Sc3Ru3Sn2Si (P-62m, no. 189) by r2SCAN -> abs. cross section per particle volume (small sphere in water, 400–700 nm) 11 μm²/μm³, abs. cross section per particle volume (small sphere in water, 700–1350 nm) 2.7 μm²/μm³
LaMg6In2 (P4/mmm, no. 123) by r2SCAN -> abs. cross section per particle volume (small sphere in water, 400–700 nm) 11 μm²/μm³, abs. cross section per particle volume (small sphere in water, 700–1350 nm) 3.2 μm²/μm³
ZrRh (Cmcm, no. 63) by r2SCAN -> abs. cross section per particle volume (small sphere in water, 400–700 nm) 13 μm²/μm³, abs. cross section per particle volume (small sphere in water, 700–1350 nm) 5.2 μm²/μm³
Ce2CoIn8 (P4/mmm, no. 123) by r2SCAN -> abs. cross section per particle volume (small sphere in water, 400–700 nm) 15 μm²/μm³, abs. cross section per particle volume (small sphere in water, 700–1350 nm) 4.0 μm²/μm³